Calculated properties

- ScCo2Sb (Fm-3m, no. 225), (331) facet: r²SCAN E_surf 1.8 J/m^2
- MnCoC (P21/c), (100) surface: r²SCAN E_surf 1.6 J/m^2
- Y4In2Se7 (C2/m, no. 12), (111) facet: r²SCAN+rVV10 E_surf 0.7 J/m^2
- Ni4GaSi7 (P-43m, no. 215), (221) facet, spin polarization neglected: r²SCAN E_surf 1.4 J/m^2
- ArXe35 (P-6m2), (11-21) surface: r²SCAN+rVV10 E_surf 0.1 J/m^2
- Sr2Al2O5 (Ima2, no. 46), (310) facet: r²SCAN (remark: may be polar) E_surf 1.9 J/m^2
- Y3RhC4 (C2/m, no. 12), (001) facet: r²SCAN+rVV10 E_surf 1.3 J/m^2
- double perovskite Ba2ZnWO6, (100) facet: r²SCAN E_surf 1.2 J/m^2
- CaRh3Ga2 (P6/mmm, no. 191), (20-21) facet: r²SCAN E_surf 1.5 J/m^2
- NaBiS2 (R-3m, no. 166), (21-34) facet: r²SCAN E_surf 0.4 J/m^2
- InTh5Te4 (Pmma, no. 51), (100) facet: r²SCAN+rVV10 E_surf 1.1 J/m^2
- NaAlSe2 (I4/mcm, no. 140), (100) facet: r²SCAN E_surf 0.2 J/m^2
- K2Zr6O6N3 (P-31m, no. 162), (0001) facet: r²SCAN E_surf 0.4 J/m^2
- La3Al5SiO14 (P3, no. 143), (12-31) facet: r²SCAN E_surf 1.3 J/m^2
- NiAl2GeO6 (P-3m1, no. 164), (10-10) facet: r²SCAN+U E_surf 1.3 J/m^2
- KLaTh2Te4 (R-3m), (01-18) surface: PBEsol E_surf 0.5 J/m^2
- Sc8ThGe2S8 (Cmcm, no. 63), (130) facet: r²SCAN E_surf 0.7 J/m^2
- NaAgAl2O4 (P-3m1, no. 164), (01-12) facet: r²SCAN+rVV10 E_surf 1.1 J/m^2
- Ti2CoAl3 (P-4m2, no. 115), (001) facet: r²SCAN E_surf 1.7 J/m^2
- Rh2InAl (P4/mmm, no. 123), (110) facet: r²SCAN E_surf 1.7 J/m^2
- ZrPt8Si4 (I4/mmm), (110) surface: r²SCAN (remark: perhaps lowered by a distortion) E_surf 0.9 J/m^2
- SmAlO3 perovskite, (120) facet: r²SCAN E_surf 1.8 J/m^2
- Zr6Pd16Si7 (R3m, no. 160), (20-25) facet: r²SCAN E_surf 1.6 J/m^2
- KNO3 (R-3c), (10-11) surface: r²SCAN+rVV10 E_surf 0.2 J/m^2